First-principles data

With PBEsol, we obtain for Ba4Mg2P3Cl3 (space group C2/m) (remark: doubtful: the gap is so narrow that the bands may be crossed or inverted) a calculated energy band gap of 0.1 eV.